BEEF-vdW predicts that Zr3Pd2PtZn3In3 (Imm2) has a density of states within about 0.4 eV of the Fermi level of 0.383 states/eV per atom.